Simulation summary

With transition-state theory on rev-vdW-DF2//r2SCAN+rVV10, we obtain for the reaction O-H* + CoCp2 → O-Co(C5H5)* + CpH (CoCp2 = bis(cyclopentadienyl)cobalt) on methylated amorphous SiO2 (a model of SiOCH), with 2.8 Si-CH3 and 1.4 OH per nm² (1.45 nm² cell, gas at 10 Pa) (remark: this method missed its lab check on sticking probabilities; a spin crossing wasn't calculated; one patch of a glass that a learned potential made; the slab may have a lower form) an Arrhenius activation energy referenced to the adsorbed state at 250 °C of 1.14 eV, a log10 k_fwd (k_fwd in s⁻¹, adsorbed reactant) at 250 °C of 2.0, a log10 of the reverse rate constant in s⁻¹ at 250 °C of 6.8 and a log10 of the reactive uptake coefficient at 250 °C of -12.3.